According to r2SCAN meta-GGA, neutral Ta_W in intermetallic TaNb2W4Al in P4/mmm, #123 (calculated in a cell of 32 atoms) (remark: doubtful: the result may have an error that comes from the set-up or the analysis) has an average nearest-neighbor outward relaxation at the defect site of 0.013 Å.
At the DFT-LDA level, neutral V_Al in intermetallic MgAl2 in P-3m1, #164 (calculated in a cell of 27 atoms) shows an average nearest-neighbor outward relaxation at the defect site of -0.012 Å and a max. displacement of host atoms of 0.054 Å.
At the GGA-PBE level, a neutral Si vacancy in Mg2SiO4 in Fd-3m (56-atom cell) shows an average nearest-neighbor outward relaxation at the defect site of 0.341 Å and a max. displacement of host atoms of 0.341 Å.
According to GGA-PBEsol, a neutral O vacancy (site 2 of 3) in GeSi3O8 in Cmmm (24-atom cell) has an average nearest-neighbor outward relaxation at the defect site of -0.066 Å and a max. displacement of host atoms of 0.411 Å.
At the GGA-PBE level, neutral V_Ge (site 2 of 6) in Ge6Si in C2/m, #12 (calculated in a cell of 42 atoms) shows an average nearest-neighbor outward relaxation at the defect site of -0.354 Å and a max. displacement of host atoms of 0.425 Å.
At the GGA-PBEsol level, a neutral N vacancy (next to 4 Ti and 2 Zr) in ZrTiN in Cmmm (24-atom cell) shows an average nearest-neighbor outward relaxation at the defect site of 0.057 Å and a max. displacement of host atoms of 0.115 Å.
At the GGA-PBE level, neutral V_O (next to 3 Al and 1 Cd) in cadmium zinc aluminum oxide CdZnAl4O8 in F-43m, #216 (calculated in a cell of 28 atoms) shows an average nearest-neighbor outward relaxation at the defect site of -0.109 Å and a max. displacement of host atoms of 0.623 Å.
At the PBE+D3(BJ) level, neutral V_S in MoSTe in P-3m1, #164 (-0.8% biaxial strain in the (0001) plane of the ordered structure, 24-atom supercell) shows an average nearest-neighbor outward relaxation at the defect site of -0.022 Å and a max. displacement of host atoms of 0.048 Å.
At the GGA-PBEsol level, a neutral P vacancy in FePI in Pmn21 (24-atom cell) shows an average nearest-neighbor outward relaxation at the defect site of 0.191 Å and a max. displacement of host atoms of 0.293 Å.
According to PBE+D3(BJ), neutral V_In (site 2 of 2) in Ga2In2SSe3 in P3m1, #156 (calculated in a cell of 32 atoms) has an average nearest-neighbor outward relaxation at the defect site of -0.803 Å and a max. displacement of host atoms of 1.322 Å.
According to GGA-PBEsol, neutral V_W (8-fold site) in tungsten germanide W5Ge3 in P6_3/mcm, #193 (calculated in a cell of 32 atoms) has an average nearest-neighbor outward relaxation at the defect site of -0.158 Å and a max. displacement of host atoms of 0.193 Å.
According to GGA-PBE, neutral Ta_Nb in tantalum niobium nitride Ta2NbN3 in P-6, #174 (calculated in a cell of 36 atoms) has an average nearest-neighbor outward relaxation at the defect site of -0.011 Å and a max. displacement of host atoms of 0.011 Å.
At the r2SCAN meta-GGA level, neutral V_O (next to 5 Mg and 1 Zn) in magnesium zinc cadmium oxide Mg4ZnCdO6 in Pm, #6 (calculated in a cell of 24 atoms) shows an average nearest-neighbor outward relaxation at the defect site of -0.017 Å and a max. displacement of host atoms of 0.544 Å.
According to r²SCAN+D3(BJ), neutral V_S (site 2 of 7) in Mo2W2S7Se in P3m1, #156 (calculated in a cell of 36 atoms) has an average nearest-neighbor outward relaxation at the defect site of -0.007 Å and a max. displacement of host atoms of 0.079 Å.
According to rVV10, neutral Mo_Te (site 1 of 4) in tungsten molybdenum telluride WMoTe4 in P2_1/m, #11 (calculated in a cell of 24 atoms) has an average nearest-neighbor outward relaxation at the defect site of -0.167 Å and a max. displacement of host atoms of 0.471 Å.
According to r2SCAN meta-GGA, neutral V_Al (4-fold site) in intermetallic RuCuAl4 in R-3m, #166 (calculated in a cell of 24 atoms) has an average nearest-neighbor outward relaxation at the defect site of -0.051 Å and a max. displacement of host atoms of 0.155 Å.
At the GGA-PBEsol level, neutral V_O (next to 2 Li and 4 Mg) in lithium magnesium manganese oxide LiMg6MnO8 in P4/mmm, #123 (calculated in a cell of 32 atoms) shows an average nearest-neighbor outward relaxation at the defect site of 0.122 Å and a max. displacement of host atoms of 0.140 Å.
At the GGA-PBE level, a neutral O vacancy (site 2 of 2) in Mg2GeSiO6 in R3 (40-atom cell) shows an average nearest-neighbor outward relaxation at the defect site of -0.004 Å and a max. displacement of host atoms of 0.415 Å.
At the GGA-PBE level, neutral Zn_Mg in magnesium zinc oxide MgZn2O3 in Cmc2_1, #36 (calculated in a cell of 24 atoms) shows an average nearest-neighbor outward relaxation at the defect site of 0.017 Å and a max. displacement of host atoms of 0.028 Å.
According to GGA-PBEsol, neutral V_Ni in cobalt nickel silicide CoNiSi4 in Pmmn, #59 (calculated in a cell of 24 atoms) has an average nearest-neighbor outward relaxation at the defect site of -0.102 Å and a max. displacement of host atoms of 0.134 Å.
According to r2SCAN meta-GGA, neutral V_In (site 5 of 6) in AlIn6PAs6 in P1, #1 (calculated in a cell of 28 atoms) has an average nearest-neighbor outward relaxation at the defect site of -0.256 Å and a max. displacement of host atoms of 0.371 Å.
At the GGA-PBEsol level, neutral V_N (site 4 of 6) in yttrium scandium indium nitride Y3Sc2InN6 in Pmm2, #25 (calculated in a cell of 24 atoms) shows an average nearest-neighbor outward relaxation at the defect site of 0.045 Å and a max. displacement of host atoms of 0.116 Å.
At the GGA-PBE level, neutral V_Zn in intermetallic Cu3Zn in P-6m2, #187 (calculated in a cell of 36 atoms) shows an average nearest-neighbor outward relaxation at the defect site of -0.043 Å and a max. displacement of host atoms of 0.078 Å.
According to GGA-PBEsol, neutral Ni_Cu in intermetallic NiCuAl5 in R3m, #160 (calculated in a cell of 28 atoms) has an average nearest-neighbor outward relaxation at the defect site of -0.022 Å and a max. displacement of host atoms of 0.049 Å.